Simulation summary

Crystal, Symmetry, Case, Method, Mean density of states in a window of roughly ±0.4 eV centred on E_F [states/eV per atom]
Ti3AlB4 (titanium aluminum boride), "Pmmm, No. 47", "neutral B-on-Al antisite (B_{Al}), supercell of 32 atoms", r2SCAN+rVV10, 0.387